Simulation summary

* La₃Te₄ (C2/m): r²SCAN formation enthalpy -1.84 eV atom⁻¹
* Th₃Zn₂Sn₄ (I4̄2d): r²SCAN volume 26.1 A^3/atom
* BaMnOS (Cmcm): r2SCAN+rVV10 theoretical density 5.03 g/cm³, cohesive energy E_c 5.12 eV atom⁻¹
* Sc(SO4)Br (C2/c): r2SCAN+rVV10 magnetization M 0.00 Bohr magnetons per atom